When a neutral Al vacancy (VAl) (next to 2 As and 2 P) in monoclinic In2Al3P2As3 in #8 (30-site supercell, all Δμ = 0 relative to the elemental phases) is calculated with mBEEF (remark: doubtful: it includes the strain energy of another functional's geometry), the ΔEf is 5.07 eV. When a neutral Ir vacancy (VIr) in tetragonal HfIr4Al3 in #123 (32-site supercell, all Δμ = 0 relative to the elemental phases) is calculated with MS0 (remark: doubtful: it includes the strain energy of another functional's geometry), the ΔEf is 2.24 eV. We ran DFT (PBEsol) on a neutral S vacancy (VS) (site 1 of 2) in trigonal Zn3SSe2 in #156 (36-site supercell, all Δμ = 0 relative to the elemental phases) and found that its ΔEf is 3.73 eV. We ran DFT-LDA on a neutral S antisite on the Te site (STe) (site 3 of 3) in monoclinic Cd5ZnS3Te3 in #8 (36-site supercell, all Δμ = 0 relative to the elemental phases) (remark: doubtful: it includes the strain energy of another functional's geometry) and found that its ΔEf is -0.27 eV. We ran SevenNet-l3i5 (machine-learned potential) on a neutral Si vacancy (VSi) (next to 2 Co, 2 Fe and 1 Si) in tetragonal Y2FeCo3Si4 in #115 (40-site supercell, all Δμ = 0 relative to the elemental phases) and found that its ΔEf is 3.32 eV. We ran r2SCAN meta-GGA on a neutral O vacancy (VO) (site 1 of 2) in rhombohedral Hf4O in #148 (30-atom cell, O-rich growth conditions) (remark: doubtful) and found that its ΔEf is 5.60 eV. When a neutral As vacancy (VAs) (site 2 of 2) in trigonal Al3N2As in #156 (48-site supercell, all Δμ = 0 relative to the elemental phases) is calculated with MS-B86bl (remark: doubtful: it includes the strain energy of another functional's geometry), the ΔEf is -0.98 eV. We ran DFT (PBEsol) on a neutral N interstitial (N_{i}) in rhombohedral AgSn2TeSe3 in #166 (28-site supercell, all Δμ = 0 relative to the elemental phases) and found that its ΔEf is 1.45 eV. When a neutral Ga vacancy in Sc4RuInGa2 in R-3m (32-atom cell, from the pure elements) is calculated with DFT (PBEsol), the ΔEf is 1.68 eV. We ran HSE06 hybrid DFT on a neutral Ga antisite on the In site (GaIn) (site 5 of 6) in monoclinic ScIn6GaN8 in #6 (32-site supercell, all Δμ = 0 relative to the elemental phases) and found that its ΔEf is -0.91 eV. We ran SCAN+rVV10 on a neutral Al vacancy (site 4 of 5) in La2AgAl7 in P4mm (40-atom cell, from the pure elements) (remark: doubtful: it includes the strain energy of another functional's geometry) and found that its ΔEf is 1.22 eV. When neutral interstitial Sr (Sr_{i}) in tetragonal Sr4Bi2Sb in #122 (28-site supercell, all Δμ = 0 relative to the elemental phases) is calculated with r2SCAN+SOC (remark: doubtful: it includes the strain energy of another functional's geometry), the ΔEf is 0.70 eV. We ran DFT (PBEsol) on a neutral Au vacancy (next to 8 Ag and 4 Sn) in Au3Ag4Sn2 in C2/m (36-atom cell, from the pure elements) and found that its ΔEf is 0.65 eV. We ran r2SCAN+D4 on a neutral Se antisite on the Te site (SeTe) in monoclinic LaAgSeTe in #14 (32-site supercell, all Δμ = 0 relative to the elemental phases) and found that its ΔEf is -0.33 eV. When a neutral Ac vacancy (VAc) in a sheet of Ac2SiBr2 (35-site supercell, all Δμ = 0 relative to the elemental phases) is calculated with DFT (PBEsol), the ΔEf is 5.03 eV. We ran r2SCAN+rVV10 on a neutral H interstitial in Hf2ZrInC in P4/mmm (30-atom cell, from the pure elements) and found that its ΔEf is -0.18 eV. When a neutral F interstitial (F_{i}) in rhombohedral Cd4SSe2Te in #160 (48-site supercell, all Δμ = 0 relative to the elemental phases) is calculated with HSE06 hybrid DFT (remark: doubtful: it includes the strain energy of another functional's geometry), the ΔEf is -1.51 eV. When a neutral Ga-on-Sb antisite (site 4 of 5) in In4Ga2AsSb5 in P3m1 (36-atom cell, from the pure elements) is calculated with SOGGA (remark: doubtful: it includes the strain energy of another functional's geometry), the ΔEf is 1.17 eV. We ran r2SCAN meta-GGA on a neutral Kr interstitial (Kr_{i}) in tetragonal RbLi2SbSe4 in #121 (64-site supercell, all Δμ = 0 relative to the elemental phases) and found that its ΔEf is 1.44 eV. When a neutral Pt vacancy (VPt) in cubic ScRhPtZn in #216 (32-site supercell, all Δμ = 0 relative to the elemental phases) is calculated with r2SCAN meta-GGA, the ΔEf is 2.10 eV. We ran SCAN+rVV10 on a neutral P vacancy (VP) (site 5 of 6) in trigonal GaB2P3 in #156 (48-site supercell, all Δμ = 0 relative to the elemental phases) (remark: doubtful: it includes the strain energy of another functional's geometry) and found that its ΔEf is 3.57 eV. We ran DFT (PBEsol) on a neutral Pd antisite on the Mn site (PdMn) in tetragonal MnPd5Bi in #123 (28-site supercell, all Δμ = 0 relative to the elemental phases) and found that its ΔEf is 0.85 eV. When a neutral Rh antisite on the Al site (RhAl) (14-fold site) in tetragonal Rh3Ni3Cu2Al8 in #123 (32-site supercell, all Δμ = 0 relative to the elemental phases) is calculated with SevenNet-0 (machine-learned potential), the ΔEf is 0.51 eV. We ran MACE-MPA-0 (machine-learned potential) on a neutral C interstitial in PtPd2Te6 in P-3m1 (36-atom cell, from the pure elements) and found that its ΔEf is 3.85 eV.